Computed values

Task: estimate the r²SCAN result for monoclinic Co2NaS4 (space group #6).
Answer: formation energy -0.6 eV per atom

Q: What does r²SCAN give for tetragonal In5CoEr (space group #123)?
A: The formation energy is -0.3 eV per atom.

Q: What does r2SCAN+rVV10 give for rhombohedral Li3TeSe3Cl (space group #160)?
A: The computed band gap is 1.9 eV.

Task: estimate the r²SCAN result for orthorhombic CuTi4N2 (space group #63).
Answer: formation energy -1.3 eV per atom